Q: What does r²SCAN+rVV10 give for CsRb2CuO2 [Pnnm]?
A: The splitting of the top two valence bands is 0.00 eV.

Task: estimate the r²SCAN+rVV10 result for RbAgI2 [Cmcm].
Answer: splitting of the top two valence bands 0.16 eV

Task: estimate the r²SCAN result for K2MgCuH5 [Cmc21].
Answer: splitting of the top two valence bands 0.06 eV

Q: What does r²SCAN+rVV10 give for GeH3SBr3 [Pc]?
A: The splitting of the top two valence bands is 1.39 eV.

Task: estimate the r²SCAN result for Ca2RuH6 [Fm-3m].
Answer: splitting of the top two valence bands 0.00 eV

Task: estimate the r²SCAN+rVV10 result for SnSb4Se7 [P-3m1].
Answer: splitting of the top two valence bands 0.31 eV

Q: What does r²SCAN+rVV10 give for C9H6FNO2 [P21/c]?
A: The splitting of the top two valence bands is 0.00 eV.

Task: estimate the r²SCAN+rVV10 result for C16H10Cl2N2O4 [P21/c].
Answer: splitting of the top two valence bands 0.00 eV

Q: What does r²SCAN+rVV10 give for CsKAgP [P21/m]?
A: The splitting of the top two valence bands is 0.24 eV.

Q: What does r²SCAN give for PbNb2O6 [R3]?
A: The splitting of the top two valence bands is 0.21 eV.

Task: estimate the r²SCAN result for Cu10Te4S13 [Cm].
Answer: splitting of the top two valence bands 0.07 eV

Task: estimate the r²SCAN result for SiO2 (silica) [P-1].
Answer: splitting of the top two valence bands 0.01 eV